We ran r2SCAN+rVV10 on the reaction O-[C3H9Si]* + Y(MeCp)3 → O-Y(MeCp)2* + [C3H9Si]MeCp (Y(MeCp)3 = tris(methylcyclopentadienyl)yttrium) at a full inhibitor layer of (dimethylamino)trimethylsilane (bound by SiMe3(NMe2) + H* → SiC3H9* + C2H7N; 2.5 per nm²), less one molecule per cell, on amorphous HfO2 with 6.7 OH per nm² (1.19 nm² cell) (remark: not checked against measurements; one patch of a glass that a learned potential made) and found that its reaction energy (from the separated reactants to the adsorbed products) is 0.38 eV and its reaction energy (from the separated reactants to the separated products) is 1.04 eV.